[TASK on r2SCAN geometries] MgZnO2 (Pmc21) with Ta on 6.25% of the Mg sites (1.3×10²¹ cm⁻³), ordered alloy, periodic array of neutral dopants, at the undoped r2SCAN lattice, site symmetry 1, no spin-orbit coupling (remark: not checked against measurements; another form is close in energy, and other methods may prefer it): shift with doping of the lowest-lying state of the split conduction band minimum (CBM) = -1.601 eV, spectral weight of the lowest level formed by splitting of the conduction band edge Ec = 26 %, ΔE of the second-lowest split CBM level (doped minus undoped) = 0.247 eV, spectral weight of the second-lowest sublevel of the split CBM = 66 %
[TASK on r2SCAN geometries] F-43m AlP containing 7.6×10²⁰ cm⁻³ of Ge_P defects (3.12% of P sites), ordered doping, neutral -43m-symmetry centers, lattice parameters constrained to undoped r2SCAN values, excluding spin-orbit coupling (remark: not checked against measurements; another form is close in energy, and other methods may prefer it; its carriers are neither clearly free nor bound): shift upon doping of the lowest component of the split minority-spin CBM = 0.004 eV, spectral weight of the lowest minority-spin CBM-derived level = 33 %, dopant-induced shift ΔE of the second-lowest sublevel of the minority-spin conduction-band edge = 0.050 eV, minority-spin spectral weight of the second-lowest CBM sublevel = 66 %
[r2SCAN] Ca-doped GaAs (F-43m, 6.25% of Ga sites substituted, 1.4×10²¹ cm⁻³), periodic neutral impurities, r2SCAN lattice of the undoped host, spin-orbit coupling neglected (remark: not checked against measurements): shift with doping of the lowest-lying state of the split conduction band minimum (CBM) = -2.532 eV, spectral weight of the lowest level formed by splitting of the conduction band edge Ec = 7 %, ΔE of the second-lowest split CBM level (doped minus undoped) = 0.139 eV, spectral weight of the second-lowest sublevel of the split CBM = 84 %
[LAK on r2SCAN geometries] Pb-doped 4H-SiC (P6₃mc, 1.56% of C sites substituted, 7.6×10²⁰ cm⁻³), periodically repeated neutral dopants, h site coordinated by 4 Si, r2SCAN lattice constants of the pristine host, site symmetry 3m, no SOC (remark: not checked against measurements; another form is close in energy, and other methods may prefer it): shift with doping of the lowest-lying state of the split conduction band minimum (CBM) = -0.291 eV, spectral weight of the lowest level formed by splitting of the conduction band edge Ec = 23 %, ΔE of the second-lowest split CBM level (doped minus undoped) = -0.042 eV, spectral weight of the second-lowest sublevel of the split CBM = 7 %, energy change from undoped to doped crystal for the third-lowest sublevel of the conduction band minimum = 0.041 eV, spectral weight of the third-lowest component of the split conduction band edge = 65 %